Calculated properties

Calculations on C on Si's site next to Ti on Si's site in β-Si3N4 (P63/m) (in its lowest form at each charge) with r2SCAN (remark: the supercell may bias an open shell's anisotropy; not checked against measurements) yield a gradient of formation energy against tensile biaxial strain, (001) plane, charge +1, p-type limit (E_F at VBM) of -153 meV/%, a lowest slope of formation energy vs. tensile strain among defect orientations, uniaxial stress along [100], charge +1, Fermi level at the valence band maximum of -149 meV/% and a maximum strain derivative of the defect formation energy over orientations, uniaxial tension along [100], charge state +1, Fermi level at the VBM of 85 meV/%.
Calculations on cubic FeCo (Pm-3m, #221) (shear plane (112), shear direction [-1-11], remaining stresses zero) with PBEsol yield a true shear stress τ at γ = 19.2% of 6.47 GPa and a true shear stress τ at γ = 21% of 6.11 GPa.